At the r²SCAN level, TiNb2Ir (Ama2) shows a reflectance (450 nm) of 63 %, a reflectance (550 nm) of 65 %, a reflectance (633 nm) of 66 % and a reflectance (650 nm) of 66 %. At the r²SCAN level, tetragonal GaCa (I4/mmm) shows a reflectance (450 nm) of 55 %, a reflectance (550 nm) of 61 %, a reflectance (633 nm) of 63 % and a reflectance (650 nm) of 64 %.